{"compound": "AuPdTi", "space_group": "I4mm", "method": "MACE-MPA-0 (machine-learned potential)", "modulus of rigidity (Hill average) [GPa]": 62.56, "Young's modulus (Voigt–Reuss–Hill average) [GPa]": 165.9, "second-order elastic constant C11 [GPa]": 197.5, "second-order elastic constant C12 [GPa]": 152.7, "second-order elastic constant C13 [GPa]": 111.6, "second-order elastic constant C33 [GPa]": 288.6}
{"compound": "PbV2O6 (lead metavanadate)", "space_group": "P-31m", "method": "DFT-PBEsol", "modulus of rigidity (Hill average) [GPa]": 38.76, "Young's modulus (Voigt–Reuss–Hill average) [GPa]": 103.6, "second-order elastic constant C11 [GPa]": 223.7, "second-order elastic constant C12 [GPa]": 122.4, "second-order elastic constant C13 [GPa]": 58.31}